magnesium orthostannate (Mg2SnO4) [I-42d, #122] / DFT (PBEsol) (remark: doubtful) / hole mass (harmonic mean over directions): 2.721 m_e
Mn3PtNi4 [I4/mmm, #139] / SevenNet-0 (machine-learned potential) (remark: doubtful: it relaxed to a cell whose proportions differ from the given one's by over 8%) / shear modulus (Hill average): 49.13 GPa / Young's modulus (Hill average): 133.3 GPa / elastic constant C11: 205.3 GPa / elastic constant C12: 132.4 GPa / elastic constant C13: 129.7 GPa / elastic constant C33: 205.7 GPa
ZnCd3TeSe3 [R3m, #160] / DFT (PBEsol) / elastic Debye temperature: 190.5 K
NpSn3 [Pm-3m, #221], +3% biaxial strain in the (001) plane / DFT (PBEsol) / density: 10.06 g/cm³ / mean distance to the nearest neighbour: 3.230 Å / shortest distance from Np to its first shell of neighbours: 3.230 Å / longest distance from Np to its first shell of neighbours: 3.326 Å / strain normal to the (001) plane: -3.052 %
La3Si2C2 [I4/mmm, #139] / PBEsol+SOC / density of states within about 0.2 eV of the Fermi level: 0.702 states/eV per atom
Nb2Ni [Cmmm, #65], Cmmm order / r2SCAN meta-GGA / density: 8.741 g/cm³ / mean distance to the nearest neighbour: 2.626 Å / lattice constant a: 4.234 Å / lattice constant b: 12.70 Å / lattice constant c: 3.455 Å
Ag2MgSiO4 [I-4] / r2SCAN meta-GGA / calculated band gap: 1.15 eV
Zr2PdLi3Al2 [P3m1] / MACE-MPA-0 (machine-learned potential) / shear modulus (Hill average): 24.38 GPa / Young's modulus (Hill average): 62.17 GPa / elastic constant C11: 112.8 GPa / elastic constant C12: 50.32 GPa / elastic constant C13: 18.58 GPa / elastic constant C33: 54.84 GPa